Computed values

FeSi-type RuSi [P213], interstitial Li, in the growth that favours it most, with chemical potentials relative to the elements of -0.33 eV for Li by r²SCAN with HSE06 band edges (remark: an unsure finite-size correction; a lower state may be missing; not checked against measurements) → formation energy with Fermi level at valence band top (charge +1) 2.54 eV, formation energy with Fermi level at valence band top (charge 0) 3.19 eV, formation energy with Fermi level in mid gap 2.91 eV
bare Ru(0001), band of the Si-C stretch of CH3 bonded to Si (one mode per cell) at the reacting site before the step SiMe3* → SiMe2* + Me* (earlier: SiMe3(NMe2) dissociates at its bond to NMe2), 1.0 nm² cell by r²SCAN+rVV10 (remark: not checked against measurements) → infrared intensity (per cell, field normal to the surface) 2.0 km/mol
near-interface Zn_Hf in an a-HfO<sub>2</sub>/a-InGaZn<sub>4</sub>O<sub>7</sub> stack, within a-HfO<sub>2</sub>, 2.5 Å beyond interface 1, first shell of 7 O by HISS (remark: one site in one model; a metastable level in HSE06; involves a charge at which the stack's own anions bond to each other; not converged with the cell's size; the same calculation in HSE06 missed its lab check) → transition level above valence band of amorphous InGaZn4O7 (+2/+1) 2.74 eV
amorphous In-Ga mixed oxide with a molar In-to-Ga ratio of 3:1, Ga atom (bonded to 4 O; 3.99 Å from the defect) at an O vacancy (charge 0; the missing O was bonded to 2 In and 2 Ga; nearest metals Ga at 1.7 Å, In at 2.3 Å, Ga at 2.4 Å, In at 2.5 Å and Ga at 3.5 Å) by HSE06 on r²SCAN geometries (remark: such values missed their lab check; a learned potential made the glass; the structure isn't a minimum in HSE06; it may ionize in a larger cell) → quadrupole coupling C_Q of ⁷¹Ga -10.8 MHz
vitreous ZrO<sub>2</sub>, one triplet O2 molecule by r²SCAN+rVV10 (remark: not checked against measurements; a learned potential made the glass; the search can miss sites where the gas takes an electron or reacts; for the intact gas, which may also react with the glass; in some cells the gas reacts beyond the saddle, or a lower path may be missing, or the gas is partly an ion, which semilocal DFT favours, or some of the gas's spin passes to the glass, or a structure isn't fully relaxed, or the top is approximate, as no saddle converged, or one of the path's saddles is unconfirmed, so the barrier may be too low) → barrier to permeation (highest point of the easiest path through the glass, relative to the free gas, median over 5 cells) 3.99 eV, barrier to permeation with zero-point energy (highest point of the easiest path through the glass, relative to the free gas, median over 5 cells) 4.05 eV, barrier to diffusion (highest point of the easiest path through the glass, relative to the lowest site, median over 5 cells) 3.22 eV, barrier to diffusion with zero-point energy (highest point of the easiest path through the glass, relative to the lowest site, median over 5 cells) 3.22 eV
zinc-blende GaP [F-43m], Si on Ga's site next to a vacancy of Ga, charge 0, spin 1, about Cs symmetry, nucleus: Si with 4 P at 2.23 to 2.30 Å, part of the defect, 4.55 Å from the atom with the most spin by hybrid DFT (HSE06) → net spin on the atom (in its Voronoi cell) -0.002 electrons, net s spin on the atom (in its PAW sphere) -0.001 electrons, net p spin on the atom (in its PAW sphere) -0.001 electrons, net d spin on the atom (in its PAW sphere) 0.001 electrons
GaAs (gallium(III) arsenide), interstitial vanadium diffusion, path: the lowest for long-range travel, charge +2 by DFT (PBEsol) (remark: the same calculation in r2SCAN missed its lab check) → migration volume (positive if pressure raises the barrier) 11.2 Å³, slope of the migration barrier with tensile biaxial strain in the (001) plane (minimum over orientations) -53 meV/%, slope of the migration barrier with tensile biaxial strain in the (001) plane (maximum over orientations) -53 meV/%, slope of the migration barrier with tensile strain under uniaxial stress along [110] (minimum over orientations) -32 meV/%, slope of the migration barrier with tensile strain under uniaxial stress along [110] (maximum over orientations) -20 meV/%
AbC AbC-stacked ZrSSe/SnS<sub>2</sub> heterobilayer with ZrSSe on top, ordered S-Zr-Se from the bottom, stacking sequence read from the bottom up, capital letters denote anions, lattice-matched by strain by HSE06-D3(BJ) on r²SCAN+rVV10 geometries (remark: not checked against measurements) → electrostatic potential step (vacuum above minus below) -1.4 mV
one Se atom on free-standing graphene with a divacancy rebuilt as three pentagons and three heptagons, at its landing site by r²SCAN+rVV10 → distance from the sheet's mid-plane 2.16 Å, Bader charge of Se -0.11 e, magnetic moment in the PAW sphere of Se 0.00 μB, shortest distance from the guest Se to the sheet's C 2.00 Å, largest displacement of an atom of the sheet 0.28 Å, net spin moment 0.00 μB
amorphous 2:1:2 indium-gallium-zinc oxide, Ga atom (bonded to 5 O; to 4 O without the defect; 2.77 Å from the defect) at an O vacancy holding one H (charge +1; as H on metal; the missing O was bonded to 2 Ga and 1 Zn; nearest metals Ga at 1.7 Å, Zn at 2.1 Å, Ga at 2.8 Å, Zn at 2.9 Å and In at 3.4 Å) by DFT (r2SCAN) (remark: such values missed their lab check; a learned potential made the glass; includes a lasting rearrangement of the glass; the sign means little, as η is near 1) → quadrupole coupling C_Q of ⁷¹Ga -22.2 MHz, field-gradient asymmetry η 1
the reaction Pt(CH3)2(CO)2* → Pt(CH3)(CO)2* + CH3* on Si-terminated PtSi(011) (axes b < a < c) precovered with 15.8 Si per nm², 1.58 nm² cell by optB88-vdW//rev-vdW-DF2 (remark: the same calculation in rev-vdW-DF2 missed its lab check on clean surfaces' barriers; the surface itself rearranges; the barrier may be too high, as the path starts above the reactants' lowest state; the search may have missed a lower arrangement of the layer) → activation barrier from the adsorbed reactant 0.68 eV
trigonal W<sub>2</sub>C (tungsten semicarbide) [P-31m], substitutional bismuth on the carbon site, most favorable crystallographically distinct site by RPBE on r²SCAN geometries (remark: not checked against measurements) → solution energy (against bulk Bi and diamond) 9.29 eV